Calculations on zirconium trisulfide in No. 11 with GGA-PBEsol (remark: the highest polar mode's) yield a TO(Γ) frequency of 511 cm-1. Experimentally, BaO (Fm-3m) has a zone-centre TO phonon of 132 cm⁻¹ (cubic). Calculations on rock-salt barium monoxide with vdW-DF3-opt2 yield a TO(Γ) frequency of 103 cm-1. With HSE06+D3, we obtain for Li2ZrF6 in P-31m (remark: the highest polar mode's) a TO(Γ) frequency of 502 cm-1. With HSE06+D3, we obtain for YLF (yttrium lithium fluoride) (remark: the highest polar mode's) a TO(Γ) frequency of 458 cm-1. With HSEsol, we obtain for calcite-type ferric borate (remark: the highest polar mode's) a TO(Γ) frequency of 1243 cm-1. Calculations on zinc tungstate in No. 13 with HSE06+D3 (remark: the highest polar mode's) yield a TO(Γ) frequency of 897 cm-1. When MgO (Fm-3m) is measured, the zone-centre TO phonon is 402 cm⁻¹ (cubic, 298 K). Calculations on MgO in Fm-3m with GGA-PBE yield a TO(Γ) frequency of 365 cm-1. Calculations on scheelite-type calcium molybdate in No. 88 with PBE0 (remark: the highest polar mode's) yield a TO(Γ) frequency of 816 cm-1. In the lab, CaS (Fm-3m) shows a zone-centre TO phonon of 229 cm⁻¹. With PET-MAD, harmonic, on a structure that the potential relaxed and DFT didn't, we obtain for rock-salt calcium sulphide a TO(Γ) frequency of 226 cm-1. In experiments on RbCl (Fm-3m), the zone-centre TO phonon is 119 cm⁻¹ (far-infrared spectroscopy). With vdW-DF2, we obtain for B1 rubidium chloride a TO(Γ) frequency of 121 cm-1. Calculations on geikielite (MgTiO3) in R-3 with r²SCAN (remark: the highest polar mode's) yield a TO(Γ) frequency of 713 cm-1. As measured, NbC (Fm-3m) has a zone-centre TO phonon of 17 THz (zone-centre optical mode, TO and LO not distinguished). With PET-OMat, harmonic, on a structure that the potential relaxed and DFT didn't, we obtain for B1 niobium monocarbide a TO(Γ) frequency of 477 cm-1. Calculations on titanium trisulfide in No. 11 with RPBE (remark: the highest polar mode's) yield a TO(Γ) frequency of 550 cm-1. Calculations on pyrochlore Y2Ti2O7 in Fd-3m with HSEsol (remark: the highest polar mode's) yield a TO(Γ) frequency of 563 cm-1. Calculations on anosovite-type tantalum(V) nitride with PBE+D3 (remark: the highest polar mode's) yield a TO(Γ) frequency of 841 cm-1. With HSE, we obtain for cubic STO (remark: the highest polar mode's) a TO(Γ) frequency of 536 cm-1. Experiment gives CaF2 (Fm-3m) a zone-centre TO phonon of 257 cm⁻¹ (fluorite). Calculations on calcium fluoride in No. 225 with revPBE yield a TO(Γ) frequency of 205 cm-1. With r²SCAN, we obtain for spinel ZnGa2O4 in Fd-3m (remark: the highest polar mode's) a TO(Γ) frequency of 559 cm-1. When BaSe (Fm-3m) is measured, the zone-centre TO phonon is 100 cm⁻¹. Calculations on B1 barium selenide with PET-MAD, harmonic, on a structure that the potential relaxed and DFT didn't yield a TO(Γ) frequency of 109 cm-1. With BLYP, we obtain for chalcopyrite copper gallium disulfide (remark: the highest polar mode's) a TO(Γ) frequency of 315 cm-1. With DFT-LDA, we obtain for brucite Mg(OH)2 in P-3m1 (remark: the highest polar mode's) a TO(Γ) frequency of 3639 cm-1. Experiment gives InP (F-43m) a zone-centre TO phonon of 9.11 THz (cubic). Calculations on zinc-blende indium(III) phosphide in No. 216 with revTPSS yield a TO(Γ) frequency of 287 cm-1. In the lab, YbS (Fm-3m) shows a zone-centre TO phonon of 199 cm⁻¹ (IR). Calculations on rock-salt ytterbium monosulfide with r2SCAN+rVV10 yield a TO(Γ) frequency of 236 cm-1. Calculations on Co1 Li3 Mn1 Ni1 O6 in No. 5 with RPBE (remark: the highest polar mode's) yield a TO(Γ) frequency of 551 cm-1.